According to r²SCAN, TiSi2 (space group Cmcm, no. 63) (C49 structure, axes a < c < b, uniaxial tension along [010], other stresses relaxed) has a shortest interatomic distance d(Ti–Si) at the highest stress for pairs that were neighbours before straining of 2.68 Å, a maximum Ti–Si bond length at peak stress (bonds as defined in the unstrained crystal) of 3.31 Å, a shortest Si–Si bond length at peak stress among bonds present in the unstrained crystal of 2.43 Å and a largest separation of initially neighboring silicon atoms at the highest stress reached of 2.43 Å.